Computed values

According to HSE06, TaGeSi [Cmmm, #65] has an enthalpy of formation of -0.32 eV per atom.